First-principles data

TASK run on V_O with NH added, near the amorphous HfO2/amorphous InGaZn4O7 interface, 0.6 Å into the amorphous InGaZn4O7 from interface 1 (remark: one site in one model; shallow levels aren't counted; the passivant doesn't stay bonded at the defect; includes a wider rearrangement of the stack; a more oxidized form may be more stable; its depth differs with its charge) finished: stable charge state at the VBM of amorphous InGaZn4O7 = 6 e